evGW@r²SCAN predicts that CdHgSSe (Pmm2) has a theoretical smallest direct gap of 0.640 eV.

GGA-PBEsol gives La2NiCu (Amm2) (remark: without LO-TO splitting) a maximum zone-center phonon frequency (no LO-TO splitting) of 152 cm-1.

r²SCAN+rVV10 gives BeS (P-3m1) a volume of 15.8 A^3/atom.

PBE0 predicts that In7P2As2Sb3 (R3m) has a theoretical smallest direct gap of 0.399 eV.

r²SCAN+SOC predicts that TaMoSSe3 (P3m1) has an electronic DOS in a window of about ±0.2 eV centered on the Fermi energy of 0.390 states/eV per atom.

r²SCAN predicts that SrAuAs (P6_3/mmc) has a lowest Γ-point phonon frequency excluding acoustic modes (imaginary reported as negative) of 51.89 cm-1.

HSE gives Ge3N2O3 (Cmcm) a theoretical band gap of 3.41 eV.

GGA-PBEsol predicts that Hg5S3SeTe (Imm2) (remark: without LO-TO splitting) has a maximum zone-center phonon frequency (no LO-TO splitting) of 248 cm-1.